(2×2)-O_fcc/Ir(111) at θ_O = 0.25, surface Ir atom (bonded to 9 Ir, and to Al of the adsorbate; 1.3 Å below the adsorbate-free surface's top heavy atom) beside reacted AlMe2Cl (split into CH3AlCl (on Ir and O) and CH3 (on O)), coverage 0.98 per nm² by r2SCAN on r2SCAN+rVV10 geometries (remark: other products may be lower) -> Ir Bader charge (ground state) -0.54 e, Bader charge on Ir in the core-hole state, including the charge of the hole -0.65 e